DFT results

compound, space group, system, theory, result
rhombohedral CdPbAgNaCl6, R3, -, DD-RSH-CAM+SOC, calculated VBM–CBM gap 5.41 eV
tetragonal ordered Mg0.5Zn0.5O, P-4m2, "(001) biaxial strain, ε = +2%", r2SCAN, lattice parameter along the a axis 3.295 angstrom; c 8.780 angstrom; calculated density 4.240 g/cc; nearest-neighbor distance averaged over all atoms 1.975 angstrom; minimum first-shell coordination distance d_min of O 1.968 angstrom; d_max from O to its first coordination shell 1.987 angstrom